Computed values

Crystal  Symmetry  Case  Theory  Remark  ⁶⁹Ga nuclear quadrupole coupling eQV_zz/h [MHz]  ∫(ρ↑ − ρ↓) dV over the atom's Voronoi cell [electrons]
wurtzite GaN  P63mc  Ru on Ga's site, charge -1, spin 2, about Cs symmetry, nucleus: Ga with 4 N at 1.91 to 1.96 Å, 3.22 Å from the atom with the most spin, mean of 4 alike  DD-PBE0 on HSE06 geometries  the ground state is unsure  -10.8  0.017
β-Ga2O3  -  Ti-for-Ga substitution, charge 0, spin 1/2, on the Ga site with 6 O at a mean 2.00 Å, about Cs symmetry, nucleus: Ga with 4 O at 1.83 to 1.87 Å, 3.32 Å from the atom with the most spin  r2SCAN on HSE06 geometries  -  15.5  0.001